compound	symmetry	system	method	remark	result	lab value
monoclinic Ta3WGe4Si4	Cm	-	LAK	doubtful: it includes the strain energy of another functional's geometry	formation energy -0.11 eV/atom	-
rock-salt hafnium(III) nitride	-	(001) face, 11.2 Å thick layer	r2SCAN	-	average nearest-neighbour interatomic distance 2.212 Å; slab thickness d between the centres of the outermost atoms 9.176 Å; minimum atomic pair distance r_min 2.147 Å	-
zinc-blende ZnS	F-43m	(110) surface, 5.7 Å film	HSE06@PBE	-	theoretical bandgap energy 3.44 eV	bulk ZnS (β, zincblende, F-43m): band gap 3.84 eV
trigonal InBAs2	P3m1	neutral missing arsenic atom (3-fold site), periodic cell with 36 atoms	PBE+D3	-	density of states N(E) averaged over approximately EF ± 0.4 eV 0.198 states/eV per atom	-
monoclinic Si3GeO8	C2	-	LAK	-	theoretical maximum gap around the Fermi energy 5.101 eV; theoretical E_LUMO − E_HOMO 5.101 eV	-
A15 Nb3Pt	Pm-3n	Zr substituting for Nb, 1 in 24	PBE	doubtful: it includes the strain energy of another functional's geometry	substitution energy E_sub -0.30 eV	-
SnGe2Se2Te	P3m1	(11-20) surface, 8.3 Å film	optB88-vdW	doubtful: it includes the strain energy of another functional's geometry	surface energy γ 0.37 J m⁻²	-
AuAg3	-	slab model of the (0001) surface, ~9 Å thick	PBE	-	workfunction 4.51 eV	-
orthorhombic TiGeO4	Cmmm	(010) face, 9.8 Å thick layer	BLYP	-	ionization potential 7.11 eV	-
orthorhombic Ag2Cd	Immm	-	PBE	-	density of states N(E) averaged over approximately EF ± 0.2 eV 0.299 states/eV per atom; average electron speed at the Fermi level 13.06 10⁵ m/s	-
monoclinic Al5Ga3PAs7	Cm	-	MACE-MPA-0 (machine-learned potential)	-	V/N 23.1 Å3/atom	-
Ga2CO	R3m	-	SevenNet-l3i5 (machine-learned potential)	-	formation energy -0.50 eV/atom	-
orthorhombic WMoTe4	Pmma	atomically thin sheet, 1-layer-thick film	rSCAN	-	hole conductivity effective mass (directional harmonic mean) 0.530 m_e	-
rhombohedral Mg3ZnS4	R-3m	(11-20) face, 3.6 Å thick layer	PBEsol+D3	-	ionization potential 6.24 eV	-
tetragonal Ba2TiSnO6	P4/mmm	-	r2SCAN	-	a 5.744 Å; cell length c 4.079 Å; mass density 6.629 g/cm³; average nearest-neighbour interatomic distance 2.176 Å; average distance d_avg from Ba to the 12 nearest atoms 2.876 Å	-
Ta2VC3	Immm	(001) surface, 4.7 Å film	PBE	-	workfunction 4.21 eV	-
orthorhombic antimony selenide iodide (SbSeI)	Pnma	-	PBE+D3(BJ)	-	effective mass of electrons 0.26 m_e	-
cinnabar cadmium(II) telluride	-	-	PBEsol	-	a 4.523 Å; cell length c 10.26 Å	-
orthorhombic indium(II) selenide (InSe)	Pnnm	(001) face, 10.3 Å thick layer	PBEsol	-	average nearest-neighbour interatomic distance 2.596 Å; slab thickness d between the centres of the outermost atoms 8.486 Å; minimum atomic pair distance r_min 2.520 Å	-
orthorhombic PdPtGeSi	Pmn21	-	PBE	-	density of states N(E) averaged over approximately EF ± 0.4 eV 0.270 states/eV per atom	-
TiNiSi2	Pmn21	(100) surface, 9.5 Å film	PBEsol	-	density of states N(E) averaged over approximately EF ± 0.2 eV 0.487 states/eV per atom	-
monoclinic Ni2GeSi	P21/m	zinc substituting for silicon, 1/8 substitution	PET-OMat-S (machine-learned potential)	-	substitution energy E_sub 0.66 eV	-
TiNbSiGe	Cm	(010) surface, 9.1 Å film	r2SCAN	-	workfunction 4.22 eV	-
GeSc2Se2S2	Imm2	-	PET-OMAD-S (machine-learned potential)	-	V/N 21.3 Å3/atom	-